Within rev-vdW-DF2, fluorine-assisted activation HI* + F* → HF* + I* on Mo(110) precovered with 10.7 F per nm² (1.12 nm² cell) (remark: the layer has a lower arrangement that the search missed) is found to have an I-H separation at the saddle point for the dissociating bond of 1.72 Å, a H-F separation at the saddle point for the nascent bond of 1.43 Å, a magnitude of the imaginary frequency at the transition state in the rigid-slab approximation of 187 1/cm, a total net Bader charge of the adsorbed species in the TS geometry of -0.47 e and a zero-point energy correction to the forward activation energy of -0.04 eV.